| Crystal | System | Method | Remark | Result |
|---|---|---|---|---|
| rutile TiO2 with 1 Ga for Ti and 1 P for Ti in 8 formula units | lowest arrangement found, stress-free, space group P1, the ideal rutile cell's axes a ≤ b, single domain at 0 K and fixed strain | DFT-LDA | the same calculation in r2SCAN+rVV10 missed its lab check; functionals give different space groups; the cell is polar, so this may be a frozen ferroelectric's response; undoped rutile TiO2 comes out much too soft | lowest principal static dielectric constant 60.7; principal static dielectric constant ε2 (ε1 ≤ ε2 ≤ ε3) 68.4; static dielectric constant εs (largest principal component) 102 |
| rutile polymorph of TiO2 | (110) film clamped to the lattice of WO2, space group Imma, the ideal rutile cell's axes a ≤ b, single domain at 0 K and fixed strain | GGA-PBEsol | the same calculation in r2SCAN+rVV10 missed its lab check; undoped rutile TiO2 comes out much too soft | lowest principal static dielectric constant 31.1; principal static dielectric constant ε2 (ε1 ≤ ε2 ≤ ε3) 75.7; static dielectric constant εs (largest principal component) 90.9 |
| oxygen-deficient Be-doped rutile TiO2 (1 Ti-site Be and 1 O vacancy in 16 f.u.) | lowest arrangement found, stress-free, space group P1, the ideal rutile cell's axes a ≤ b, single domain at 0 K and fixed strain | GGA-PBEsol | the same calculation in r2SCAN+rVV10 missed its lab check; the rutile cell is partly reconstructed; the rutile cell can't hold a distortion that may lower it; the cell is polar, so this may be a frozen ferroelectric's response; undoped rutile TiO2 comes out much too soft | lowest principal static dielectric constant 77.3; principal static dielectric constant ε2 (ε1 ≤ ε2 ≤ ε3) 127; static dielectric constant εs (largest principal component) 260 |
| 8-formula-unit CaTiO3 perovskite supercell with 6 La substituted for Ca and 6 Al for Ti | one quasi-random cell, stress-free, space group Amm2, pseudocubic axes a ≤ b ≤ c, single domain at 0 K and fixed strain | DFT-LDA | the same calculation in r2SCAN+rVV10 missed its lab check; r2SCAN+rVV10 overestimates undoped CaTiO3's permittivity | lowest principal static dielectric constant 24.4; principal static dielectric constant ε2 (ε1 ≤ ε2 ≤ ε3) 35.9; static dielectric constant εs (largest principal component) 37.1 |
| TiO2 (anatase, 8 f.u.) with Ti partially replaced by 2 La and 1 Mo | lowest arrangement found, stress-free, space group P1, the ideal anatase cell's axes a ≤ b, single domain at 0 K and fixed strain | GGA-PBEsol | the same calculation in r2SCAN+rVV10 missed its lab check; the anatase cell is probably only metastable; the anatase cell is partly reconstructed; the cell is polar, so this may be a frozen ferroelectric's response | lowest principal static dielectric constant 17.1; principal static dielectric constant ε2 (ε1 ≤ ε2 ≤ ε3) 30.1; static dielectric constant εs (largest principal component) 45.5 |
| rutile TiO2 supercell (8 formula units) with 1 Gd and 1 Ta substituting for Ti atoms | lowest arrangement found, stress-free, space group Cm, the ideal rutile cell's axes a ≤ b, single domain at 0 K and fixed strain | GGA-PBEsol | the same calculation in r2SCAN+rVV10 missed its lab check; a very soft mode makes the permittivity uncertain along one axis; the cell is polar, so this may be a frozen ferroelectric's response; its symmetry isn't settled; undoped rutile TiO2 comes out much too soft | lowest principal static dielectric constant 57.0; principal static dielectric constant ε2 (ε1 ≤ ε2 ≤ ε3) 96.3; lower bound on the highest principal static permittivity 150 |
| rutile TiO2 with 2 Ga for Ti and 1 O vacancy in 16 formula units | lowest arrangement found, stress-free, space group Cm, the ideal rutile cell's axes a ≤ b, single domain at 0 K and fixed strain | DFT-LDA | the same calculation in r2SCAN+rVV10 missed its lab check; functionals disagree on how polar it is; the cell is polar, so this may be a frozen ferroelectric's response; undoped rutile TiO2 comes out much too soft | lowest principal static dielectric constant 81.0; principal static dielectric constant ε2 (ε1 ≤ ε2 ≤ ε3) 143; static dielectric constant εs (largest principal component) 348 |
| Sr4Ti3O10 in the Ruddlesden-Popper structure | (001) film at +1% biaxial strain, space group Fmm2, the ideal Ruddlesden-Popper cell's axes a ≤ b, single domain at 0 K and fixed strain | GGA-PBEsol | the same calculation in r2SCAN+rVV10 missed its lab check; functionals disagree on whether it's polar; the cell is polar, so this may be a frozen ferroelectric's response; its symmetry isn't settled | lowest principal static dielectric constant 35.1; principal static dielectric constant ε2 (ε1 ≤ ε2 ≤ ε3) 172; static dielectric constant εs (largest principal component) 333 |
| rutile TiO2 with 1 N_O and 1 H_i per 8-f.u. cell | lowest arrangement found, stress-free, space group Cm, the ideal rutile cell's axes a ≤ b, single domain at 0 K and fixed strain | r2SCAN+rVV10 with PBEsol's Born charges and ε∞ | this method missed its lab check; a very soft mode makes the permittivity uncertain along one axis; undoped rutile TiO2 comes out much too soft | lowest principal static dielectric constant 141; principal static dielectric constant ε2 (ε1 ≤ ε2 ≤ ε3) 186; static dielectric constant εs (largest principal component) 295 |
| anatase modification of TiO2 | (112) film at -1% biaxial strain, space group C2/c, the ideal anatase cell's axes a ≤ b, single domain at 0 K and fixed strain | GGA-PBEsol | the same calculation in r2SCAN+rVV10 missed its lab check | lowest principal static dielectric constant 28.6; principal static dielectric constant ε2 (ε1 ≤ ε2 ≤ ε3) 58.1; static dielectric constant εs (largest principal component) 62.5 |
| perovskite BaTiO3 with 1 Ca substituting for Ti and 1 O vacancy per 8 formula units | lowest arrangement found, stress-free, space group P1, pseudocubic axes a ≤ b ≤ c, single domain at 0 K and fixed strain | r2SCAN+rVV10 with PBEsol's Born charges and ε∞ | this method missed its lab check; a lower form of the perovskite cell exists; functionals give different space groups; the cell is polar, so this may be a frozen ferroelectric's response | lowest principal static dielectric constant 20.5; principal static dielectric constant ε2 (ε1 ≤ ε2 ≤ ε3) 23.4; static dielectric constant εs (largest principal component) 236 |
| rutile TiO2 with 2 Al for Ti and 1 O vacancy in 16 formula units | lowest arrangement found, (101) film at +2% biaxial strain, space group P1, the ideal rutile cell's axes, single domain at 0 K and fixed strain | r2SCAN+rVV10 with PBEsol's Born charges and ε∞ | this method missed its lab check; the rutile cell can't hold a distortion that may lower it; for one orientation of the dopants; the cell is polar, so this may be a frozen ferroelectric's response; undoped rutile TiO2 comes out much too soft | lowest principal static dielectric constant 78.4; principal static dielectric constant ε2 (ε1 ≤ ε2 ≤ ε3) 81.9; static dielectric constant εs (largest principal component) 194 |
| rutile (110) TiO2/GeO2 SL | 1 and 3 cation planes in turn, stress-free, space group Pmm2, the ideal rutile cell's axes a ≤ b, single domain at 0 K and fixed strain | GGA-PBEsol | the same calculation in r2SCAN+rVV10 missed its lab check; functionals disagree on whether it's polar; the cell is polar, so this may be a frozen ferroelectric's response; undoped rutile TiO2 comes out much too soft | lowest principal static dielectric constant 20.8; principal static dielectric constant ε2 (ε1 ≤ ε2 ≤ ε3) 29.1; static dielectric constant εs (largest principal component) 53.0 |
| Dy-substituted anatase TiO2 with 2 Dy on the Ti sublattice and 1 vacancy on the O sublattice per 12 f.u. | lowest arrangement found, stress-free, space group P1, the ideal anatase cell's axes a ≤ b, single domain at 0 K and fixed strain | DFT-LDA | the same calculation in r2SCAN+rVV10 missed its lab check; the anatase cell is partly reconstructed | lowest principal static dielectric constant 22.4; principal static dielectric constant ε2 (ε1 ≤ ε2 ≤ ε3) 24.4; static dielectric constant εs (largest principal component) 31.9 |
| rutile TiO2 with 1 Ge for Ti in 8 formula units | (110) film clamped to the lattice of RuO2, space group Cm, the ideal rutile cell's axes a ≤ b, single domain at 0 K and fixed strain | GGA-PBEsol | the same calculation in r2SCAN+rVV10 missed its lab check; a very soft mode makes the permittivity uncertain normal to the film; for one orientation of the dopants; the cell is polar, so this may be a frozen ferroelectric's response; undoped rutile TiO2 comes out much too soft | lowest principal static dielectric constant 151; principal static dielectric constant ε2 (ε1 ≤ ε2 ≤ ε3) 291; static dielectric constant εs (largest principal component) 319 |
| (Mg, F) co-doped rutile TiO2 with 1 Mg replacing Ti and 2 F replacing O in 16 formula units | lowest arrangement found, stress-free, space group Cm, the ideal rutile cell's axes a ≤ b, single domain at 0 K and fixed strain | GGA-PBEsol | the same calculation in r2SCAN+rVV10 missed its lab check; a very soft mode makes the permittivity uncertain along one axis; functionals disagree over twofold along one direction; functionals disagree on whether it's polar; the soft mode is very sensitive to the pseudopotentials; the cell is polar, so this may be a frozen ferroelectric's response; undoped rutile TiO2 comes out much too soft | lowest principal static dielectric constant 304; principal static dielectric constant ε2 (ε1 ≤ ε2 ≤ ε3) 381; static dielectric constant εs (largest principal component) 600 |
| (111) MgO/BeO superlattice in the rock-salt structure | 4 and 2 cation planes in turn, stress-free, space group Cm, pseudocubic axes a ≤ b ≤ c, single domain at 0 K and fixed strain | DFT-LDA | not checked against measurements; the rock-salt cell is partly reconstructed; functionals give different space groups; r2SCAN+rVV10 misses the rise in permittivity seen in real (Be,Mg)O films | lowest principal static dielectric constant 8.11; principal static dielectric constant ε2 (ε1 ≤ ε2 ≤ ε3) 11.2; static dielectric constant εs (largest principal component) 11.3 |
| perovskite compound SrTiO3 | (001) film at +3% biaxial strain, space group Ima2, pseudocubic axes a ≤ b, single domain at 0 K and fixed strain | r2SCAN+rVV10 with PBEsol's Born charges and ε∞ | this method missed its lab check; the cell is polar, so this may be a frozen ferroelectric's response; omits the quantum motion that keeps real SrTiO3 non-polar | lowest principal static dielectric constant 30.1; principal static dielectric constant ε2 (ε1 ≤ ε2 ≤ ε3) 61.4; static dielectric constant εs (largest principal component) 64.1 |
| rutile TiO2 with 2 In_Ti and 2 H_i per 8-f.u. cell | lowest arrangement found, stress-free, space group Ima2, the ideal rutile cell's axes a ≤ b, single domain at 0 K and fixed strain | GGA-PBEsol | the same calculation in r2SCAN+rVV10 missed its lab check; undoped rutile TiO2 comes out much too soft | lowest principal static dielectric constant 24.4; principal static dielectric constant ε2 (ε1 ≤ ε2 ≤ ε3) 46.1; static dielectric constant εs (largest principal component) 60.2 |
| perovskite SrHfO3 with 1 Mg for Hf and 2 Nb for Hf in 8 formula units | lowest arrangement found, stress-free, space group P-1, pseudocubic axes a ≤ b ≤ c, single domain at 0 K and fixed strain | DFT-LDA | the same calculation in r2SCAN+rVV10 missed its lab check | lowest principal static dielectric constant 29.8; principal static dielectric constant ε2 (ε1 ≤ ε2 ≤ ε3) 32.3; static dielectric constant εs (largest principal component) 40.4 |
| rutile polymorph of TiO2 | (101) film strained 50% of the way to the lattice of RhO2, space group P21/c, the ideal rutile cell's axes, single domain at 0 K and fixed strain | GGA-PBEsol | the same calculation in r2SCAN+rVV10 missed its lab check; functionals disagree over twofold along one direction; undoped rutile TiO2 comes out much too soft | lowest principal static dielectric constant 266; principal static dielectric constant ε2 (ε1 ≤ ε2 ≤ ε3) 338; static dielectric constant εs (largest principal component) 800 |
| perovskite SrTiO3 with 1 Sc and 1 Nb both substituting for Ti per 4 formula units | lowest arrangement found, stress-free, space group P1, pseudocubic axes a ≤ b ≤ c, single domain at 0 K and fixed strain | DFT-LDA | the same calculation in r2SCAN+rVV10 missed its lab check; functionals disagree on how polar it is; the cell is polar, so this may be a frozen ferroelectric's response; omits the quantum motion that keeps real SrTiO3 non-polar | lowest principal static dielectric constant 102; principal static dielectric constant ε2 (ε1 ≤ ε2 ≤ ε3) 315; static dielectric constant εs (largest principal component) 468 |
| cerium-alloyed rutile TiO2 containing 1 Ce in place of Ti per 8 formula units | stress-free, space group Cm, the ideal rutile cell's axes a ≤ b, single domain at 0 K and fixed strain | GGA-PBEsol | the same calculation in r2SCAN+rVV10 missed its lab check; functionals disagree on how polar it is; the cell is polar, so this may be a frozen ferroelectric's response; undoped rutile TiO2 comes out much too soft | lowest principal static dielectric constant 37.4; principal static dielectric constant ε2 (ε1 ≤ ε2 ≤ ε3) 81.4; static dielectric constant εs (largest principal component) 150 |
| Hf-alloyed anatase TiO2 with 1 Hf on the Ti sublattice per 8 formula units | (101) film at +2% biaxial strain, space group P1, the ideal anatase cell's axes, single domain at 0 K and fixed strain | GGA-PBEsol | the same calculation in r2SCAN+rVV10 missed its lab check; the cell is polar, so this may be a frozen ferroelectric's response | lowest principal static dielectric constant 29.0; principal static dielectric constant ε2 (ε1 ≤ ε2 ≤ ε3) 63.6; static dielectric constant εs (largest principal component) 107 |
| perovskite compound SrHfO3 | (111) film at -2% biaxial strain, space group P21/c, pseudocubic axes a ≤ b ≤ c, single domain at 0 K and fixed strain | r2SCAN+rVV10 with PBEsol's Born charges and ε∞ | not checked against measurements | lowest principal static dielectric constant 22.2; principal static dielectric constant ε2 (ε1 ≤ ε2 ≤ ε3) 23.1; static dielectric constant εs (largest principal component) 27.6 |
| rutile polymorph of TiO2 | (111) film strained 25% of the way to the lattice of IrO2, space group C2/m, the ideal rutile cell's axes a ≤ b, single domain at 0 K and fixed strain | GGA-PBEsol | the same calculation in r2SCAN+rVV10 missed its lab check; its symmetry isn't settled; undoped rutile TiO2 comes out much too soft | lowest principal static dielectric constant 205; principal static dielectric constant ε2 (ε1 ≤ ε2 ≤ ε3) 229; static dielectric constant εs (largest principal component) 700 |
| rutile TiO2 with 1 Al for Ti and 1 F for O in 8 formula units | lowest arrangement found, (001) film at +2% biaxial strain, space group Cm, the ideal rutile cell's axes a ≤ b, single domain at 0 K and fixed strain | r2SCAN+rVV10 with PBEsol's Born charges and ε∞ | this method missed its lab check; the cell is polar, so this may be a frozen ferroelectric's response; undoped rutile TiO2 comes out much too soft | lowest principal static dielectric constant 74.4; principal static dielectric constant ε2 (ε1 ≤ ε2 ≤ ε3) 105; static dielectric constant εs (largest principal component) 149 |
| zirconium-alloyed rutile TiO2 containing 1 Zr in place of Ti per 8 formula units | (101) film clamped to the lattice of RuO2, space group P-1, the ideal rutile cell's axes, single domain at 0 K and fixed strain | GGA-PBEsol | the same calculation in r2SCAN+rVV10 missed its lab check; a very soft mode makes the permittivity uncertain normal to the film; functionals disagree on whether it's polar; for one orientation of the dopants; undoped rutile TiO2 comes out much too soft | lowest principal static dielectric constant 119; principal static dielectric constant ε2 (ε1 ≤ ε2 ≤ ε3) 147; static dielectric constant εs (largest principal component) 540 |
| rutile TiO2 with 1 Be_Ti and 2 H_i per 16-f.u. cell | lowest arrangement found, stress-free, space group P1, the ideal rutile cell's axes a ≤ b, single domain at 0 K and fixed strain | r2SCAN+rVV10 with PBEsol's Born charges and ε∞ | this method missed its lab check; the rutile cell is partly reconstructed; the rutile cell can't hold a distortion that may lower it; the cell is polar, so this may be a frozen ferroelectric's response; undoped rutile TiO2 comes out much too soft | lowest principal static dielectric constant 89.1; principal static dielectric constant ε2 (ε1 ≤ ε2 ≤ ε3) 99.5; static dielectric constant εs (largest principal component) 197 |
| perovskite SrTiO3 with 2 substitutional Nd_Sr and 1 V_Sr in 4 formula units | lowest arrangement found, stress-free, space group Cm, pseudocubic axes a ≤ b ≤ c, single domain at 0 K and fixed strain | GGA-PBEsol | the same calculation in r2SCAN+rVV10 missed its lab check; a very soft mode makes the permittivity uncertain along one axis; functionals disagree over twofold along one direction; the cell is polar, so this may be a frozen ferroelectric's response; omits the quantum motion that keeps real SrTiO3 non-polar | lowest principal static dielectric constant 96.4; principal static dielectric constant ε2 (ε1 ≤ ε2 ≤ ε3) 136; static dielectric constant εs (largest principal component) 550 |
| perovskite compound BaTiO3 | (111) film at -2% biaxial strain, space group R3m, pseudocubic axes a ≤ b ≤ c, single domain at 0 K and fixed strain | GGA-PBEsol | the same calculation in r2SCAN+rVV10 missed its lab check; functionals disagree over twofold along one direction; the cell is polar, so this may be a frozen ferroelectric's response | lowest principal static dielectric constant 55.1; principal static dielectric constant ε2 (ε1 ≤ ε2 ≤ ε3) 83.0; static dielectric constant εs (largest principal component) 83.5 |
| Hf-doped SrTiO3 perovskite (1 Hf replacing Ti per 4 f.u.) | (001) film at +2% biaxial strain, space group P1, pseudocubic axes a ≤ b, single domain at 0 K and fixed strain | DFT-LDA | the same calculation in r2SCAN+rVV10 missed its lab check; for one orientation of the dopants; the cell is polar, so this may be a frozen ferroelectric's response; omits the quantum motion that keeps real SrTiO3 non-polar | lowest principal static dielectric constant 52.2; principal static dielectric constant ε2 (ε1 ≤ ε2 ≤ ε3) 64.5; static dielectric constant εs (largest principal component) 101 |